Computed values

Within HSE06, KRbAl2Ge2O8 (space group P3) (+2% biaxial strain in the (0001) plane) is found to have a calculated E_gap of 5.24 eV.